| Crystal | Symmetry | Case | Theory | Remark | Site spin magnetisation (Voronoi-cell integration) [electrons] |
|---|---|---|---|---|---|
| indium gallium zinc oxide | #10 | Si_Ga–F_i complex, Ga and Zn ordered in rows, charge +1, spin 1/2, about C1 symmetry, nucleus: Si with 4 O at 1.64 to 1.68 Å, part of the defect, 4.23 Å from the atom with the most spin | DD-PBE0 on HSE06 geometries | a lower, rearranged state exists | 0.000 |